First-principles data

Formula; Space group; Case; Functional; Remark; Result
ZnGePAs; Cc, No. 9; -; DFT-PBEsol; -; atomic volume 21.0 Å³ per atom
Al₂BPAs₂; P3m1, No. 156; (112̄0) slab, 3.7 Å film; DFT-HSE06; -; ionisation energy 5.41 eV
InSeF; C2/m, No. 12; -; BEEF-vdW; doubtful; hole effective mass (harmonic mean over directions) 0.771 m₀
Ge2Si5C; Cm; Sn substituting for Si (site 4 of 5), 1 in 30; PET-MAD-S 1.6 (machine-learned potential); -; energy of substitution 0.19 eV